According to rVV10, Cl substituting for S (Cl_S) (site 2 of 3) in Mo3ReS6Te2 (No. 25) (8.33% Cl-doped) has a density of states within about 0.4 eV of the Fermi level of 0.271 states/eV per atom.
At the HSE06 level, the neutral Y vacancy (V_Y) in BaYCo4P4 (No. 123) (40-atom supercell) (remark: doubtful: the cells may be in different spin or electronic states, so their differences needn't come from the stated change) shows a density of states within about 0.4 eV of the Fermi level of 0.335 states/eV per atom.
According to HSE06, Se substituting for Cu (Se_Cu) (site 1 of 2) in luzonite Cu3AsS4 (1-in-12 replacement) (remark: doubtful: a missing or small moment may come from starting with too little spin, or none) has a density of states within about 0.4 eV of the Fermi level of 0.110 states/eV per atom.
According to mBEEF, the neutral O vacancy (V_O) (next to 1 Pb and 1 Ta) in K3Ta2PbO9 (No. 164) (30-atom supercell) has a density of states within about 0.4 eV of the Fermi level of 0.001 states/eV per atom.
According to LDA, a neutral Cu-on-In antisite (10-fold site) in CaCu4In8 (C2/m) (26-atom cell) has a density of states within about 0.4 eV of the Fermi level of 0.335 states/eV per atom.
At the r2SCAN level, Se substituting for P (Se_P) in CrNi5P (No. 123) (1-in-4 replacement) shows a density of states within about 0.4 eV of the Fermi level of 0.797 states/eV per atom, a spin polarisation near the Fermi level of 55.02 %, a net spin moment of the cell of 13.49 μB and a largest spin moment on one atom of 2.856 μB.
According to HSE03, a neutral H interstitial defect (H_i) in Pt4Au5 (No. 139) (27-atom supercell) has a density of states within about 0.4 eV of the Fermi level of 0.504 states/eV per atom.
According to r2SCAN, Sb substituting for Sn (Sb_Sn) in TiNbZnSn (No. 47) (1-in-8 replacement) has a density of states within about 0.4 eV of the Fermi level of 0.477 states/eV per atom.